hybrid DFT (HSE06) predicts that Si substituting for Bi (site 3 of 4) in Bi4Se3Te3 [Cm] (1 in 12) has a calculated energy separation between the highest filled and lowest empty states of 0.000 eV. HSE06@PBE gives a neutral As-on-P antisite defect (As_P) in ordered AlAs0.25P0.75 [P-43m] (32-atom host supercell) a calculated energy separation between the highest filled and lowest empty states of 1.958 eV. DFT-LDA gives Al2PSb [Pmm2] a calculated energy separation between the highest filled and lowest empty states of 0.140 eV. r2SCAN0 gives a neutral O vacancy (next to 2 Zr) in Pb2ZrTiO6 [Pmm2] (30-atom cell) a calculated energy separation between the highest filled and lowest empty states of 2.293 eV. DFT-LDA gives InGaAlSb3 [P3m1] a calculated energy separation between the highest filled and lowest empty states of 0.000 eV. vdW-DF-cx gives substitutional Bi on the Mo site (Bi_Mo) (site 3 of 3) in ordered W0.25Mo0.75Se0.25Te1.75 [P3m1] (16.7% Bi doping) a calculated energy separation between the highest filled and lowest empty states of 0.000 eV. Experiment gives undoped PbS (NaCl type, Fm-3m) a band gap of 0.42 eV (300 K, direct). DFT-LDA predicts that substitutional P on the S site (P_S) in galena (lead sulfide) [Fm-3m] (1 out of 16) has a calculated energy separation between the highest filled and lowest empty states of 0.000 eV and a calculated widest DOS gap near the Fermi level E_F of 0.246 eV. PBEsol+D3(BJ) gives a neutral C interstitial in rhombohedral Al4C3 [R-3m] (28-atom cell) a calculated energy separation between the highest filled and lowest empty states of 0.000 eV. optB88-vdW gives substitutional Zn on the Ga site (Zn_Ga) in ordered In0.75Ga0.25Se [P3m1] (1 out of 4) a calculated energy separation between the highest filled and lowest empty states of 0.000 eV. DFT (PBEsol) gives K substituting for Ag in AgAuF4 [Fmmm] (1 in 4) a calculated energy separation between the highest filled and lowest empty states of 1.025 eV. rVV10 gives N on a lattice site (N_C) (site 2 of 2) in carbon [R-3m] (1 out of 64) a calculated energy separation between the highest filled and lowest empty states of 0.000 eV. DFT (PBEsol) predicts that a neutral Li interstitial (Li_i) in AlAs2BiGa2InSb [Pm] (32-atom host supercell) has a calculated energy separation between the highest filled and lowest empty states of 0.000 eV. SCAN gives substitutional Sn on the Ga site (Sn_Ga) in ordered In0.25Ga0.75Sb [P-43m] (1 out of 12) a calculated energy separation between the highest filled and lowest empty states of 0.000 eV. HSE06@PBE gives C substituting for N (site 1 of 3) in SrSi6N8 [Imm2] (6.25% C) a calculated energy separation between the highest filled and lowest empty states of 1.891 eV, a total magnetization of the cell of 1 μB and a largest single-site spin moment (m_max) of 0.209 μB. HSE03 predicts that CdAl2SnO6 [P-3m1] has a calculated energy separation between the highest filled and lowest empty states of 0.070 eV. DFT (PBE) gives Sb substituting for Si (next to 3 Ge and 1 Si) in Si5Ge3 [P-43m] (20% Sb) a calculated energy separation between the highest filled and lowest empty states of 0.000 eV.